* SbAlF6 [R-3]: GGA-PBEsol (remark: doubtful) hole effective mass (harmonic mean over directions) 3.613 m_0
* Mo5S6Se4 [Cm]: GFN1-xTB (tight binding) (remark: doubtful: it relaxed to a cell whose proportions differ from the given one's by over 8%) hole effective mass (harmonic mean over directions) 1.171 m_0
* In3ScO6 [R-3]: GGA-PBEsol hole effective mass (harmonic mean over directions) 2.115 m_0, arithmetic mean of the Voigt and Reuss shear moduli 60.18 GPa, Hill-averaged Young's modulus 160.5 GPa, single-crystal elastic constant C11 253.7 GPa, single-crystal elastic constant C12 118.7 GPa
* OsSb4 [C222_1]: TASK (remark: doubtful) hole effective mass (harmonic mean over directions) 0.621 m_0